C vacancy with added 2 H near the interface of nitrided SiO2 on the polar faces of 4H-SiC, 3.8 Å into 4H-SiC from interface 1, Si face (0001) of 4H-SiC against nitrided SiO2; TASK (remark: one site in one model; a metastable level in HSE06; the same calculation in HSE06 missed its lab check); E(0/-1) − EV in terms of the 4H-SiC valence band edge: 2.85 eV; E(-1/-2) − EV in terms of the 4H-SiC valence band edge: 2.61 eV